DFT results

Compound  Symmetry  Case  Method  Remark  Result
HfO2(001) (monoclinic, hydroxylated, bridging OH at 7.6 nm⁻²)  -  F atom (bonded to Hf of the surface) of reacted HF (split into F (on Hf) and H (on O)), coverage 0.95 per nm²  PBEsol ΔSCF on r2SCAN+rVV10 geometries  not checked against measurements; other products may be lower  EB(F 1s) − EB(F 1s, F bonded to H in HF gas) -5.26 eV
bare GaAs(110) surface  -  F atom (bonded to B; F-B 1.38 Å; one of 2 alike) of intact adsorbed BF3, coverage 0.74 per nm²  HSE06 ΔSCF on r2SCAN+rVV10 geometries  not checked against measurements  EB(F 1s) − EB(F 1s, F bonded to B in BF3 gas) -3.97 eV
bare (101) surface of anatase TiO2  -  F atom (bonded to 2 Ti of the surface) of reacted NF3 (split into NO (with O from the slab, with no bond to the surface) and 3 × F (on Ti)), coverage 0.86 per nm²  HSE06 ΔSCF on r2SCAN+rVV10 geometries  not checked against measurements; other products may be lower  EB(F 1s) − EB(F 1s, F bonded to N in NF3 gas) -4.28 eV
bare TiN(100) surface  -  F atom (bonded to C, and to Ti of the surface) of intact adsorbed CH3F, coverage 0.86 per nm²  RPBE ΔSCF on r2SCAN+rVV10 geometries  not checked against measurements  F 1s BE shift (after adding the work function of the surface without adsorbates, reference: F attached to C in CH3F vapor) -2.42 eV
amorphous Al2O3 with 7.2 F per nm²  -  F atom (bonded to C; F-C 1.35 Å) of intact adsorbed hexafluorobutadiene, coverage 0.90 per nm²  r2SCAN ΔSCF on r2SCAN+rVV10 geometries  not checked against measurements; one small patch, and a learned potential made the glass; the surface is metastable, as it has a lower form  EB(F 1s) − EB(F 1s of gaseous C4F6, site bonded to C at 1.35 Å) 0.16 eV; initial-state part of the F 1s shift (relative to F bonded to C in gaseous C4F6, 1.35 Å from its heavy neighbour) 0.93 eV; final-state (screening) part of the F 1s shift (relative to F bonded to C in gaseous C4F6, 1.35 Å from its heavy neighbour) -0.77 eV
Si0.5Ge0.5(100) with every Si–Ge dimer saturated by OH (on Si) and H (on Ge), adjacent dimers in a row oppositely oriented  -  F atom (bonded to B; one of 3 alike) of intact adsorbed BF3, coverage 0.82 per nm²  PBEsol ΔSCF on r2SCAN+rVV10 geometries  not checked against measurements; one random arrangement of the alloy  EB(F 1s) − EB(F 1s, F bonded to B in BF3 gas) -4.20 eV
(2×1)-reconstructed Ge(100) surface with each dimer atom capped by one H  -  F atom (bonded to Ge of the surface; F-surface Ge 1.79 Å) of reacted XeF2 (split into Xe (with no bond to the surface) and 2 × F (on Ge)), coverage 0.78 per nm²  HSE06 ΔSCF on r2SCAN+rVV10 geometries  not checked against measurements; other products may be lower  EB(F 1s) − EB(F 1s, F bonded to Xe in XeF2 gas) -2.12 eV
monoclinic ZrO2  P21/c  F on O's site next to La on Zr's site, charge 0, on the O site with 3 Zr at 2.05 to 2.16 Å, atom: F with 2 Zr at 2.19 Å, 1 La at 2.46 Å and 6 O at 2.65 to 2.78 Å, part of the defect  r2SCAN ΔSCF  such values missed their lab check, which had only other elements  F 1s core-level shift with respect to F_O in the +1 charge state -0.46 eV; initial-state term of ΔEB(F 1s) (reference: F on the O site, defect charge +1) -0.45 eV; final-state contribution to the F 1s core-level shift relative to F on the O site in charge state +1 -0.01 eV